Computed values

At the RPBE level, VMoC2 (R-3m) shows a D(E) averaged from about 0.2 eV below to about 0.2 eV above E_F of 0.553 states/eV per atom and an average v_F of 5.189 10⁵ m/s.

At the PBEsol level, Na4Cr4PAs3 (Pmm2) (+2.4% uniaxial strain along [001]) shows a volume of 18.6 Å3/atom.

According to PET-MAD-S 1.6 (machine-learned potential), Al3 As2 Sb1 (P3m1) (with the lattice vectors of Al₃P₂Sb) has a c44 of 31.12 GPa, a polycrystalline Poisson's ratio ν (Hill average) of 0.315, a longitudinal wave speed c_L in a polycrystal of 5.519 km/s, a polycrystalline transverse sound velocity of 2.868 km/s and a θ_D from elastic constants of 334.7 K.

According to PBEsol, Cu1 S3 Ta1 (Pnma) (+2% biaxial (001) strain at constant perpendicular cell length) (remark: doubtful) has a mean in-plane stress (negative in compression) of 2.598 GPa.

At the PBEsol level, Ni7Ru (Fm-3m) (remark: doubtful) shows a net magnetic moment μ of 0.47 μB/atom.

At the SevenNet-0 (machine-learned potential) level, Ni1 Pt1 (R3̄m) ((0001) plane strained biaxially by +1%) shows a volume of 13.6 Å3/atom.

At the WC level, D03 Fe₃Ga (Fm3̄m) (at 5 GPa) shows a net magnetic moment μ of 1.45 μB/atom.

According to SevenNet-l3i5 (machine-learned potential), Ge1 Hg2 O5 Sn1 (P3m1) (remark: doubtful: it includes the strain energy of another functional's geometry) has a formation energy from the elements of -0.88 eV/atom.